Calculated properties

According to B3LYP-D4/C-PCM with 12 explicit outer waters, WO2(C6H5O)(OH)2⁻ (aq) (trigonal bipyramidal, singlet, ligand bound by 1 phenolic O; ligand, in any protonation state: phenolate) has a mean bond length from W to the ligand's phenolic O of 2.007 Å, a mean bond length from W to oxo of 1.753 Å, a mean bond length from W to hydroxide of 1.960 Å, a number of hydrogen bonds donated to the outer waters of 1 and a number of hydrogen bonds accepted from the outer waters of 5.